Computed values

According to PET-OMat-S (machine-learned potential), Y2Ga3N5 in I4/mmm has a lowest ω_opt(Γ) (< 0 if imaginary) of -300.6 cm^-1.
At the SCAN level, Ni2PtPd in P4/mmm shows an average DOS within approximately ±0.2 eV of the Fermi level of 0.969 states/eV per atom, a mean Fermi velocity ⟨vF⟩ of 3.597 10⁵ m/s, a spin polarisation of the electronic states near the Fermi level of -66.02 % and a highest spin magnetic moment among all atomic sites of 1.009 μ_B.
At the MACE-MPA-0+D3(BJ) (machine-learned potential) level, Y2Sc3GaN6 in Cm shows a bulk modulus K of 168 GPa.
According to DFT (PBE), a sheet of WMoS2Se2 (+0.8% uniaxial strain along a shortest lattice vector) has an ionization potential of 5.49 eV.